Q: What does RPBE on r2SCAN geometries give for one impact of a neutral 25 eV F atom on a-SiO$_2$ with F (reconstructed) (normal incidence, impact line 0.56 Å from a F atom 1.4 Å below the top and 0.92 Å from a Si atom 2.3 Å below the top, slab at 0 K, at peak force on the projectile) (remark: not checked against measurements; one trajectory, not a mean; a learned potential made the glass)?
A: The potential energy with respect to the substrate at rest and the projectile at infinite separation is 10.48 eV.

Q: What does r²SCAN give for one impact of a neutral 5 eV Cl atom on bare W(110) (incident along the normal, on a line that passes 0.87 Å from W at the top and 0.84 Å from W 2.1 Å below the top, slab at 0 K, at the moment of the greatest force on the projectile) (remark: not checked against measurements; one trajectory, not a mean)?
A: The potential energy with respect to the substrate at rest and the projectile at infinite separation is 2.29 eV.

Task: estimate the PBEsol on r2SCAN geometries result for one impact of a neutral 25 eV Ar atom on hydroxylated m-HfO$_2$($\bar{1}$11) (2.3 terminal + 2.3 bridging OH nm⁻²) after 3.1 nm⁻² OH → Cl exchanges (normal incidence, impact line 0.33 Å from a Hf atom 1.4 Å below the top and 1.66 Å from an O atom 0.9 Å below the top, slab at 0 K, at peak force on the projectile) (remark: not checked against measurements; one trajectory, not a mean).
Answer: potential energy with respect to the substrate at rest and the projectile at infinite separation 19.84 eV

Q: What does r2SCAN+rVV10 on r2SCAN geometries give for one impact of a neutral 5 eV Cl atom on pristine copper (111) surface (impacting along the normal, in-plane distances 0.71 Å and 1.90 Å from two uppermost Cu atoms, at 0 K, when the force on the projectile peaks) (remark: not checked against measurements; one trajectory, not a mean)?
A: The potential energy with respect to the substrate at rest and the projectile at infinite separation is 1.28 eV.